crystal  space group  functional  result
TbAuSn  #186  DFT (r2SCAN)  minimum Au–Sn interatomic distance 2.81 angstrom; minimum Tb–Au interatomic distance 2.98 angstrom
Y₃Pd₂AuIn₃  #189  DFT (r2SCAN)  In 5s PDOS per atom integrated over occupied states 1.2; occupied In 5s band centre relative to EF -5.79 eV; In 5p PDOS per atom integrated over occupied states 2.4; occupied In 5p band centre relative to EF -2.39 eV
SrW₈O₂₄  #121  r2SCAN+U  density 7.19 g/cm3
HfZr₂FeCu₂Al₃  #38  DFT (r2SCAN)  maximum sphere-projected spin moment 1.70 μB
Sr2Cu3Au  Fmmm  DFT (r2SCAN)  imaginary part of the interband dielectric function at 3 eV 7.6; imaginary part of the interband dielectric function at 5 eV 3.1
Sc₄Ru₃Pt  #166  DFT (r2SCAN)  imaginary part of the interband dielectric function at 3 eV 11; imaginary part of the interband dielectric function at 5 eV 13
CsBiZnF₆  #163  DFT (r2SCAN)  electron band mass 1.10 mₑ
Ca₂MgAu₉Zn₂  #21  DFT (r2SCAN)  bare plasma frequency ωpl 4.92 eV; rms Fermi velocity ⟨v_F²⟩^(1/2) 8.64 ×10⁵ m/s; ρ0λ product 18.6 ×10⁻¹⁶ Ω m²; minimum unscreened plasma frequency 4.80 eV; maximum plasma frequency 5.10 eV; ρ0λ along the best axis 17.4 ×10⁻¹⁶ Ω m²
CaAgNiF6  C2/c  r2SCAN+U  me* (DOS) 4.5 mₑ; NC (300 K) 2.4e+20 cm^-3; energy offset of the next same-spin conduction band 0.08 eV; E_CBM(opposite spin) − E_CBM 3.98 eV; hole eff. mass 2.8 mₑ; mdh* 2.6 mₑ
In₄GaBr₅  #87  r2SCAN+rVV10  me* in the ab plane 0.33 mₑ; electron effective mass along c 0.94 mₑ
Cd₅Se₄S  #156  r2SCAN+rVV10  mean Bader atomic volume of cadmium 21.8 Å3; mean Bader atomic volume of selenium 34.3 Å3; mean Bader atomic volume of sulfur 31.0 Å3
Cs₂MnRhS₄  #15  r2SCAN+rVV10  mean net atomic charge of Cs from Bader analysis 0.82 e; mean net atomic charge of Mn from Bader analysis 1.10 e; mean net atomic charge of Rh from Bader analysis 0.37 e; mean net atomic charge of S from Bader analysis -0.78 e
AgAu₂F₈  #2  r2SCAN+rVV10  maximum sphere-projected spin moment 0.53 μB
Ba₃Bi₂FeO₉  #164  r2SCAN+U  elastic constant C11 234 GPa; elastic constant C12 84.2 GPa; elastic constant C13 82.2 GPa; elastic constant C33 235 GPa; elastic constant C44 75.5 GPa; elastic constant C14 0.4 GPa
MgAgBi  #160  r2SCAN+rVV10  enthalpy of formation -0.08 eV per atom
Sc₃GaTe₂  #12  DFT (r2SCAN)  bare plasma frequency ωpl 2.02 eV; rms Fermi velocity ⟨v_F²⟩^(1/2) 4.39 ×10⁵ m/s; ρ0λ product 54.7 ×10⁻¹⁶ Ω m²; minimum unscreened plasma frequency 1.87 eV; maximum plasma frequency 2.11 eV; ρ0λ along the best axis 48.9 ×10⁻¹⁶ Ω m²